{"compound": "Ti6NiAg3Al2", "space_group": "I4mm", "method": "HSEsol", "remark": "doubtful: it includes the strain energy of another functional's geometry", "energy relative to the composition-weighted average of Ti3Ni2Al and Ti3Ag2Al in their P4/mmm forms [meV per atom]": 87.46}